Calculated properties

1. Ac2MnN4 (space group P21/m): r2SCAN calculated band gap with SOC 0.00 eV